Relaxed structures from a DFT study of In2O3 (Ia-3); bixbyite-type structure, in tension along [111]

They can include metastable forms, forms that only their symmetry keeps from distorting, and reference structures, such as a clean host or a free molecule. Many lattices were held, and may come from another functional.

The crystal (In2O3), relaxed in r2SCAN with its tensile strain held at 1% and its other strains free:
{"group": "R-3", "cell": {"a": 14.32, "c": 8.885}, "sites": [["In", "3b", 0, 0, 0.5], ["In", "9d", 0, 0.5, 0.5], ["In", "18f", 0.011, 0.2385, 0.5237], ["In", "18f", 0.0723, 0.8943, 0.1444], ["O", "18f", 0.0001, 0.7276, 0.2356], ["O", "18f", 0.0099, 0.5273, 0.2559], ["O", "18f", 0.0638, 0.8998, 0.8923], ["O", "18f", 0.073, 0.1545, 0.3816]]}

The crystal (In2O3), relaxed in r2SCAN with its tensile strain held at 2.5% and its other strains free:
{"group": "R-3", "cell": {"a": 14.254, "c": 9.017}, "sites": [["In", "3b", 0, 0, 0.5], ["In", "9d", 0, 0.5, 0.5], ["In", "18f", 0.0105, 0.2382, 0.5252], ["In", "18f", 0.0727, 0.8946, 0.1449], ["O", "18f", 0.0004, 0.7277, 0.2356], ["O", "18f", 0.0103, 0.5272, 0.2572], ["O", "18f", 0.064, 0.9001, 0.8933], ["O", "18f", 0.0728, 0.1547, 0.3811]]}

The crystal (In2O3), relaxed in r2SCAN with its tensile strain held at 5% and its other strains free:
{"group": "R-3", "cell": {"a": 14.147, "c": 9.237}, "sites": [["In", "3b", 0, 0, 0.5], ["In", "9d", 0, 0.5, 0.5], ["In", "18f", 0.0096, 0.2379, 0.5274], ["In", "18f", 0.0732, 0.895, 0.1461], ["O", "18f", 0.0008, 0.7277, 0.2353], ["O", "18f", 0.0106, 0.5271, 0.2588], ["O", "18f", 0.0642, 0.9006, 0.8942], ["O", "18f", 0.0727, 0.1551, 0.3808]]}

The crystal (In2O3), relaxed in r2SCAN with its tensile strain held at 7.5% and its other strains free:
{"group": "R-3", "cell": {"a": 14.057, "c": 9.457}, "sites": [["In", "3b", 0, 0, 0.5], ["In", "9d", 0, 0.5, 0.5], ["In", "18f", 0.0092, 0.2378, 0.5285], ["In", "18f", 0.0736, 0.8953, 0.1479], ["O", "18f", 0.0008, 0.7276, 0.2352], ["O", "18f", 0.0105, 0.5266, 0.2594], ["O", "18f", 0.0644, 0.9013, 0.8939], ["O", "18f", 0.0727, 0.1556, 0.3812]]}

The crystal (In2O3), relaxed in r2SCAN with its tensile strain held at 10% and its other strains free:
{"group": "R-3", "cell": {"a": 13.973, "c": 9.677}, "sites": [["In", "3b", 0, 0, 0.5], ["In", "9d", 0, 0.5, 0.5], ["In", "18f", 0.0088, 0.2379, 0.529], ["In", "18f", 0.0739, 0.8957, 0.1507], ["O", "18f", 0.0006, 0.7274, 0.2352], ["O", "18f", 0.0099, 0.5258, 0.2592], ["O", "18f", 0.0645, 0.9021, 0.8924], ["O", "18f", 0.0729, 0.1562, 0.3822]]}

The crystal (In2O3), relaxed in r2SCAN with its tensile strain held at 12.5% and its other strains free:
{"group": "R-3", "cell": {"a": 13.9, "c": 9.897}, "sites": [["In", "3b", 0, 0, 0.5], ["In", "9d", 0, 0.5, 0.5], ["In", "18f", 0.0087, 0.2386, 0.5283], ["In", "18f", 0.0742, 0.8964, 0.1577], ["O", "18f", 0.0001, 0.7267, 0.2372], ["O", "18f", 0.008, 0.5242, 0.2572], ["O", "18f", 0.0648, 0.9033, 0.8868], ["O", "18f", 0.0734, 0.1567, 0.3843]]}

The crystal (In2O3), relaxed in r2SCAN with its tensile strain held at 15% and its other strains free:
{"group": "R-3", "cell": {"a": 13.839, "c": 10.117}, "sites": [["In", "3b", 0, 0, 0.5], ["In", "9d", 0, 0.5, 0.5], ["In", "18f", 0.0088, 0.24, 0.5274], ["In", "18f", 0.0747, 0.8971, 0.1676], ["O", "18f", 0.0008, 0.2746, 0.7588], ["O", "18f", 0.0053, 0.522, 0.2533], ["O", "18f", 0.0652, 0.9046, 0.8785], ["O", "18f", 0.0737, 0.1573, 0.3873]]}

The crystal (In2O3), relaxed in r2SCAN with its tensile strain held at 17.5% and its other strains free:
{"group": "R-3", "cell": {"a": 13.803, "c": 10.337}, "sites": [["In", "3b", 0, 0, 0.5], ["In", "9d", 0, 0.5, 0.5], ["In", "18f", 0.009, 0.2415, 0.5258], ["In", "18f", 0.0748, 0.8973, 0.1788], ["O", "18f", 0.0022, 0.5196, 0.2468], ["O", "18f", 0.0024, 0.2763, 0.7538], ["O", "18f", 0.0654, 0.9052, 0.8684], ["O", "18f", 0.0741, 0.1576, 0.3907]]}

The crystal (In2O3), relaxed in r2SCAN with its tensile strain held at 13.3% and its other strains free:
{"group": "R-3", "cell": {"a": 13.877, "c": 9.968}, "sites": [["In", "3b", 0, 0, 0.5], ["In", "9d", 0, 0.5, 0.5], ["In", "18f", 0.0086, 0.2391, 0.5283], ["In", "18f", 0.0744, 0.8967, 0.1608], ["O", "18f", 0.0002, 0.2737, 0.7613], ["O", "18f", 0.0071, 0.5235, 0.2561], ["O", "18f", 0.065, 0.9038, 0.8844], ["O", "18f", 0.0734, 0.157, 0.3853]]}

The crystal (In2O3), relaxed in PBEsol with its tensile strain held at 1% and its other strains free:
{"group": "R-3", "cell": {"a": 14.319, "c": 8.886}, "sites": [["In", "3b", 0, 0, 0.5], ["In", "9d", 0, 0.5, 0.5], ["In", "18f", 0.011, 0.2385, 0.5238], ["In", "18f", 0.0723, 0.8942, 0.1443], ["O", "18f", 0.0001, 0.7278, 0.2356], ["O", "18f", 0.0099, 0.5271, 0.2559], ["O", "18f", 0.0638, 0.8998, 0.8926], ["O", "18f", 0.0731, 0.1545, 0.3817]]}

The crystal (In2O3), relaxed in PBEsol with its tensile strain held at 2.5% and its other strains free:
{"group": "R-3", "cell": {"a": 14.252, "c": 9.018}, "sites": [["In", "3b", 0, 0, 0.5], ["In", "9d", 0, 0.5, 0.5], ["In", "18f", 0.0106, 0.2382, 0.5252], ["In", "18f", 0.0727, 0.8945, 0.1449], ["O", "18f", 0.0004, 0.7279, 0.2357], ["O", "18f", 0.0103, 0.5272, 0.2573], ["O", "18f", 0.064, 0.9001, 0.8937], ["O", "18f", 0.0728, 0.1547, 0.3812]]}

The crystal (In2O3), relaxed in PBEsol with its tensile strain held at 5% and its other strains free:
{"group": "R-3", "cell": {"a": 14.144, "c": 9.238}, "sites": [["In", "3b", 0, 0, 0.5], ["In", "9d", 0, 0.5, 0.5], ["In", "18f", 0.0099, 0.2379, 0.5272], ["In", "18f", 0.0732, 0.895, 0.1461], ["O", "18f", 0.0007, 0.7279, 0.2356], ["O", "18f", 0.0106, 0.527, 0.2588], ["O", "18f", 0.0643, 0.9007, 0.8945], ["O", "18f", 0.0727, 0.1552, 0.3809]]}

The crystal (In2O3), relaxed in PBEsol with its tensile strain held at 7.5% and its other strains free:
{"group": "R-3", "cell": {"a": 14.048, "c": 9.458}, "sites": [["In", "3b", 0, 0, 0.5], ["In", "9d", 0, 0.5, 0.5], ["In", "18f", 0.0092, 0.2377, 0.5285], ["In", "18f", 0.0736, 0.8953, 0.1478], ["O", "18f", 0.0008, 0.7278, 0.2354], ["O", "18f", 0.0105, 0.5266, 0.2597], ["O", "18f", 0.0645, 0.9013, 0.8945], ["O", "18f", 0.0728, 0.1557, 0.3812]]}

The crystal (In2O3), relaxed in PBEsol with its tensile strain held at 10% and its other strains free:
{"group": "R-3", "cell": {"a": 13.964, "c": 9.678}, "sites": [["In", "3b", 0, 0, 0.5], ["In", "9d", 0, 0.5, 0.5], ["In", "18f", 0.0089, 0.2378, 0.5289], ["In", "18f", 0.074, 0.8957, 0.1507], ["O", "18f", 0.0007, 0.7276, 0.2356], ["O", "18f", 0.0099, 0.5259, 0.2595], ["O", "18f", 0.0647, 0.9021, 0.8932], ["O", "18f", 0.0729, 0.1562, 0.3821]]}

The crystal (In2O3), relaxed in PBEsol with its tensile strain held at 15% and its other strains free:
{"group": "R-3", "cell": {"a": 13.829, "c": 10.117}, "sites": [["In", "3b", 0, 0, 0.5], ["In", "9d", 0, 0.5, 0.5], ["In", "18f", 0.0089, 0.2401, 0.5273], ["In", "18f", 0.0748, 0.8973, 0.1686], ["O", "18f", 0.0009, 0.2745, 0.7577], ["O", "18f", 0.005, 0.5218, 0.2532], ["O", "18f", 0.0654, 0.9048, 0.879], ["O", "18f", 0.0736, 0.1573, 0.3876]]}

The crystal (In2O3), relaxed in PBEsol with its tensile strain held at 13.75% and its other strains free:
{"group": "R-3", "cell": {"a": 13.858, "c": 10.007}, "sites": [["In", "3b", 0, 0, 0.5], ["In", "9d", 0, 0.5, 0.5], ["In", "18f", 0.0088, 0.2392, 0.5279], ["In", "18f", 0.0746, 0.8969, 0.1622], ["O", "18f", 0.0003, 0.2737, 0.7606], ["O", "18f", 0.0068, 0.5232, 0.2559], ["O", "18f", 0.0652, 0.904, 0.8845], ["O", "18f", 0.0735, 0.1571, 0.3856]]}

The crystal (In2O3), relaxed in PBEsol with its tensile strain held at 12.5% and its other strains free:
{"group": "R-3", "cell": {"a": 13.89, "c": 9.897}, "sites": [["In", "3b", 0, 0, 0.5], ["In", "9d", 0, 0.5, 0.5], ["In", "18f", 0.0088, 0.2385, 0.5286], ["In", "18f", 0.0744, 0.8965, 0.1573], ["O", "18f", 0.0002, 0.7269, 0.2377], ["O", "18f", 0.0081, 0.5243, 0.2577], ["O", "18f", 0.065, 0.9034, 0.8884], ["O", "18f", 0.0732, 0.1568, 0.3841]]}

The crystal (In2O3), relaxed in RPBE with its tensile strain held at 1% and its other strains free:
{"group": "R-3", "cell": {"a": 14.631, "c": 9.078}, "sites": [["In", "3b", 0, 0, 0.5], ["In", "9d", 0, 0.5, 0.5], ["In", "18f", 0.0112, 0.2384, 0.5238], ["In", "18f", 0.0721, 0.894, 0.1441], ["O", "18f", 0.0002, 0.728, 0.2343], ["O", "18f", 0.0106, 0.5273, 0.2558], ["O", "18f", 0.0634, 0.8991, 0.8931], ["O", "18f", 0.0738, 0.1544, 0.3816]]}

The crystal (In2O3), relaxed in RPBE with its tensile strain held at 2.5% and its other strains free:
{"group": "R-3", "cell": {"a": 14.566, "c": 9.213}, "sites": [["In", "3b", 0, 0, 0.5], ["In", "9d", 0, 0.5, 0.5], ["In", "18f", 0.0108, 0.2382, 0.5252], ["In", "18f", 0.0723, 0.8942, 0.1446], ["O", "18f", 0.0004, 0.728, 0.2339], ["O", "18f", 0.0109, 0.5272, 0.2569], ["O", "18f", 0.0635, 0.8994, 0.8938], ["O", "18f", 0.0739, 0.1546, 0.3813]]}

The crystal (In2O3), relaxed in RPBE with its tensile strain held at 5% and its other strains free:
{"group": "R-3", "cell": {"a": 14.463, "c": 9.438}, "sites": [["In", "3b", 0, 0, 0.5], ["In", "9d", 0, 0.5, 0.5], ["In", "18f", 0.0104, 0.2379, 0.5267], ["In", "18f", 0.0726, 0.8945, 0.1458], ["O", "18f", 0.0004, 0.7278, 0.2332], ["O", "18f", 0.0109, 0.5269, 0.258], ["O", "18f", 0.0635, 0.9, 0.894], ["O", "18f", 0.0742, 0.1551, 0.3813]]}

The crystal (In2O3), relaxed in RPBE with its tensile strain held at 7.5% and its other strains free:
{"group": "R-3", "cell": {"a": 14.373, "c": 9.662}, "sites": [["In", "3b", 0, 0, 0.5], ["In", "9d", 0, 0.5, 0.5], ["In", "18f", 0.0101, 0.2378, 0.5272], ["In", "18f", 0.0728, 0.8947, 0.1477], ["O", "18f", 0.0002, 0.7276, 0.2325], ["O", "18f", 0.0105, 0.5263, 0.2584], ["O", "18f", 0.0635, 0.9006, 0.8932], ["O", "18f", 0.0746, 0.1557, 0.382]]}

The crystal (In2O3), relaxed in RPBE with its tensile strain held at 10% and its other strains free:
{"group": "R-3", "cell": {"a": 14.292, "c": 9.887}, "sites": [["In", "3b", 0, 0, 0.5], ["In", "9d", 0, 0.5, 0.5], ["In", "18f", 0.0101, 0.2379, 0.5265], ["In", "18f", 0.0729, 0.895, 0.1508], ["O", "18f", 0.0002, 0.2727, 0.768], ["O", "18f", 0.0098, 0.5254, 0.258], ["O", "18f", 0.0634, 0.9013, 0.8909], ["O", "18f", 0.0751, 0.1563, 0.3833]]}

The crystal (In2O3), relaxed in RPBE with its tensile strain held at 12.5% and its other strains free:
{"group": "R-3", "cell": {"a": 14.222, "c": 10.112}, "sites": [["In", "3b", 0, 0, 0.5], ["In", "9d", 0, 0.5, 0.5], ["In", "18f", 0.0101, 0.2392, 0.5257], ["In", "18f", 0.0733, 0.896, 0.1613], ["O", "18f", 0.0012, 0.2739, 0.7644], ["O", "18f", 0.007, 0.5232, 0.2542], ["O", "18f", 0.0639, 0.903, 0.8824], ["O", "18f", 0.0755, 0.1568, 0.3861]]}

The crystal (In2O3), relaxed in RPBE with its tensile strain held at 15% and its other strains free:
{"group": "R-3", "cell": {"a": 14.172, "c": 10.336}, "sites": [["In", "3b", 0, 0, 0.5], ["In", "9d", 0, 0.5, 0.5], ["In", "18f", 0.0102, 0.2406, 0.5239], ["In", "18f", 0.0735, 0.8965, 0.1719], ["O", "18f", 0.0025, 0.2755, 0.7604], ["O", "18f", 0.004, 0.5208, 0.2491], ["O", "18f", 0.0642, 0.9041, 0.8731], ["O", "18f", 0.076, 0.1573, 0.3894]]}

The crystal (In2O3), relaxed in RPBE with its tensile strain held at 8.75% and its other strains free:
{"group": "R-3", "cell": {"a": 14.331, "c": 9.775}, "sites": [["In", "3b", 0, 0, 0.5], ["In", "9d", 0, 0.5, 0.5], ["In", "18f", 0.0101, 0.2379, 0.5269], ["In", "18f", 0.0729, 0.8949, 0.1493], ["O", "18f", 0, 0.7275, 0.2323], ["O", "18f", 0.0102, 0.5258, 0.2583], ["O", "18f", 0.0635, 0.901, 0.8921], ["O", "18f", 0.0748, 0.156, 0.3826]]}

The crystal (In2O3), relaxed in RPBE with its tensile strain held at 11.11% and its other strains free:
{"group": "R-3", "cell": {"a": 14.257, "c": 9.987}, "sites": [["In", "3b", 0, 0, 0.5], ["In", "9d", 0, 0.5, 0.5], ["In", "18f", 0.01, 0.2385, 0.5263], ["In", "18f", 0.0731, 0.8955, 0.1549], ["O", "18f", 0.0005, 0.2732, 0.7665], ["O", "18f", 0.0086, 0.5245, 0.2568], ["O", "18f", 0.0637, 0.9022, 0.8876], ["O", "18f", 0.0753, 0.1566, 0.3845]]}
